Ra3YbNb2O9 (P-3m1) by r2SCAN → calculated band gap with spin-orbit coupling 0.00 eV
Hf2Zr6Fe (P-62m) by r2SCAN → mean Bader charge (Hf) -1.07 e, mean Bader charge (Zr) 0.71 e, mean Bader charge (Fe) -2.10 e
Mg3NiAu4 (P4/mmm) by r2SCAN → interband ε2 (0.5 eV) 96, interband ε2 (0.75 eV) 61, interband ε2 (1 eV) 37, interband ε2 (1.25 eV) 29, interband ε2 (1.5 eV) 24, interband ε2 (2 eV) 18
Mn2Ga5 (P4/mbm) by r2SCAN → shear modulus 60.4 GPa, Young's modulus 147 GPa, Poisson ratio 0.21, density 7.32 g/cm³, hydrostatic bulk modulus 85.4 GPa, universal anisotropy index 0.21